DFT results

Calculations on a manganese dopant on a copper site (Mn_Cu) in trigonal CuAl5 (No. 164) (1 in 4) with r²SCAN yield a density of states within about 0.4 eV of the Fermi level of 0.384 states/eV per atom, a spin polarisation near the Fermi level of -1.64 %, a net spin moment of the cell of 2.971 μB and a largest spin moment on one atom of 3.279 μB.
With MACE-MPA-0 (machine-learned potential), we obtain for a nitrogen dopant on a sulfur site (N_S) (site 4 of 4) in trigonal ZrMoS4 (No. 164) (1 in 32) (remark: doubtful: it includes the strain energy of another functional's geometry) a substitution energy of 2.48 eV.
With BLYP, we obtain for Sc5Ni2Sn (Fmmm) a density of states within about 0.4 eV of the Fermi level of 1.186 states/eV per atom.
Calculations on the (11-20) surface of PdAuNiSn2 (P3m1) (6.5 Å film) with PBEsol yield a surface energy of 1.00 J/m2.
With BEEF-vdW, we obtain for a rhenium dopant on a manganese site (Re_Mn) in tetragonal MnZnGa2 (No. 123) (1 in 8) (remark: doubtful: it includes the strain energy of another functional's geometry) a substitution energy of 1.16 eV.
Calculations on a chlorine dopant on a tellurium site (Cl_Te) in monoclinic ZrNbSe2Te2 (No. 10) (1 in 8) with LDA yield a density of states within about 0.4 eV of the Fermi level of 0.481 states/eV per atom.
With r2SCAN+SOC, we obtain for a neutral iridium vacancy (V_Ir) (site 3 of 5) in tetragonal ScHf3Ir12 (No. 123) (32-atom cell, from the pure elements) (remark: doubtful: it includes the strain energy of another functional's geometry) a formation energy of 2.82 eV.
With r²SCAN, we obtain for In substituting for Zn in NaLiZnO2 (P3m1) (1 in 9) a lattice constant a of 3.300 Å, a lattice constant c of 5.846 Å, a mean distance from the doped site to its 4 nearest neighbours of 2.118 Å and a change in volume per atom of 3.089 %.
Calculations on a vanadium dopant on a scandium site (site 1 of 2) in rhombohedral Y3ScO6 (No. 148) (1 in 4) with PBEsol yield a net spin moment of the cell of 2 μB and a largest spin moment on one atom of 1.516 μB.
Calculations on a tin dopant on a manganese site (Sn_Mn) in Cu3Au-type Mn3Ge (1 in 24) with HSE06 yield a density of states within about 0.4 eV of the Fermi level of 0.524 states/eV per atom, a spin polarisation near the Fermi level of -54.11 % and a largest spin moment on one atom of 4.042 μB.
With HISS, we obtain for the (010) surface plane of monoclinic ordered AlP0.6As0.4 (No. 8) (5.9 Å film) an ionization energy of 6.22 eV.
Calculations on a rhenium dopant on a germanium site (Re_Ge) (site 1 of 2) in orthorhombic germanium diselenide (No. 43) (1 in 12) with TM yield a net spin moment of the cell of 1 μB and a largest spin moment on one atom of 0.634 μB.
With optB88-vdW, we obtain for tetragonal Ca2AgGaSe4 (No. 121) a hole mass (harmonic mean over directions) of 2.129 m_e.
With SOGGA, we obtain for a tungsten dopant on an indium site (W_In) in β-indium monoselenide (No. 194) (1 in 16) (remark: doubtful: the moment doesn't fit the electron count, so bands are partly filled on this k-mesh) a net spin moment of the cell of 0.695 μB and a largest spin moment on one atom of 0.451 μB.
With PBEsol+D3(BJ), we obtain for Cs3Ag3P2 (R-3m) a mean electron effective mass of 0.45 m_e.
With OFR2, we obtain for hexagonal Zr3NbC2N2 (No. 187) (remark: doubtful: it includes the strain energy of another functional's geometry) a formation energy of -1.35 eV/atom.
Calculations on orthorhombic La5IrGa2 (No. 55) with SevenNet-0 (machine-learned potential) yield a bulk modulus of 37 GPa.
Calculations on tetragonal Rh4PtGa5 (No. 123) with MACE-MPA-0 (machine-learned potential) (remark: without LO-TO splitting) yield a highest zone-center phonon frequency of 209 cm-1.
With HSE06, we obtain for the (100) surface plane of orthorhombic cesium calcium bromide (No. 63) (4.3 Å film) a calculated smallest direct gap of 5.397 eV.
Calculations on the (11-20) surface plane of rhombohedral SrAg2Zn (No. 160) (6.8 Å film) with rev-vdW-DF2 (remark: doubtful: the cells may differ in a second way, such as a distortion that only some of them made, so their differences needn't come from the stated change) yield a work function of 3.21 eV.
Calculations on hexagonal TaMo2C (No. 194) with r2SCAN+SOC yield a formation energy of -0.05 eV/atom.
With HSE06, we obtain for a neutral fluorine vacancy (V_F) (site 1 of 4) in monoclinic Ge2OF4 (No. 9) (28-atom cell) a calculated widest gap near the Fermi level of 2.583 eV, a calculated gap between filled and empty levels of 2.295 eV and a net spin moment of the cell of 1 μB.
With MACE-MPA-0+D3(BJ) (machine-learned potential), we obtain for Re substituting for Si (site 2 of 2) in SiSe2 (P21/c) (1 in 8) a substitution energy of 2.09 eV.
Calculations on Ga13CN (R3m) with PET-OMat-S (machine-learned potential) yield a bulk modulus of 59 GPa.